Task: estimate the DFT-r2SCAN result for Ba2PbBr3I3 in P-62m, hexagonal.
Answer: ΔE_f -1.98 eV/atom

Task: estimate the DFT-HSE06 result for Fr2SbAs2 in C2/m.
Answer: ΔE_f -0.41 eV/atom

Q: What does DFT-HSE06 give for Ba4GaTaO8 in Cmmm?
A: The ΔE_f is -2.79 eV/atom.

Task: estimate the DFT-r2SCAN result for SnTaNbO6 in Cm, monoclinic.
Answer: ΔE_f -2.58 eV/atom